When Ca2N (R-3m) is calculated with r2SCAN, the enthalpy of formation is -0.90 eV/atom.